First-principles data

NaZnSb in P4/nmm, Au substituting for Zn, 1 in 8 by DFT-PBEsol => density of states within about 0.4 eV of the Fermi level 0.173 states/eV per atom
MoNbS4 in P-6m2, substitutional Sb impurity at the S site (next to 3 Nb), dopant: Sb, 25% by DFT-r2SCAN => density of states within about 0.4 eV of the Fermi level 0.232 states/eV per atom